Calculated properties

compound & space group & theory & result \\
\hline
ZrTa$_4$Ir$_5$ & No. 123 & DFT (r2SCAN) & reflectance (λ = 450 nm) 55 %; reflectance (λ = 550 nm) 51 %; reflectance (λ = 633 nm) 44 %; reflectance (λ = 650 nm) 43 % \\
CsCaNdBr$_6$ & No. 163 & r²SCAN+rVV10 shifted to the HSE06 gap & ordinary-ray index of refraction at a wavelength of 589 nm 1.75; refractive index along the c axis at 589 nm 1.74 \\
C$_4$H$_{12}$Br$_4$CuN$_2$ & No. 15 & r²SCAN+rVV10 & nitrogen electric field gradient (V$_{zz}$) -1.68 ×10²¹ V/m²; asymmetry parameter η of the N EFG tensor 0.73; N NQCC (absolute value) 0.832 MHz; frequency of the uppermost N NQR line 0.776 MHz; copper electric field gradient (V$_{zz}$) -15.1 ×10²¹ V/m²; asymmetry parameter η of the Cu EFG tensor 0.42 \\
La3Mn2N5 & Immm & r²SCAN + SOC & MAE per unit volume 1.33 MJ/m³; magnetocrystalline anisotropy (MCA) 0.61 meV per magnetic atom \\